DFT results

When BH3 adsorbed on TiN(111), with a full layer of NH in the places of the next N (coverage 1.08 per nm², intact) is calculated with vdW-DF2 (remark: an idealized termination; a bond of the surface opens), the shortest bond from adsorbate B to surface N is 1.61 Å.